Calculations on interstitial O in amorphous InGaZnO$_{4}$ (cooling rate of 3 × 10¹² K/s) (site with a peroxo bridge for q = 0, linking two Ga (1.93, 1.94 Å) on one O to In (2.25 Å) and Zn (2.38 Å) on the other) with DD-PBE0 (remark: a learned potential made the glass; not checked against measurements, and a related check on crystals missed; a single hole may be bound too weakly; one site in one model) yield an effective Hubbard correlation energy U of the defect of -0.58 eV.